Calculated properties

Within PBEsol, a sheet of H2CdO2 (remark: without LO-TO splitting) is found to have a highest zone-center phonon of 3771 cm-1.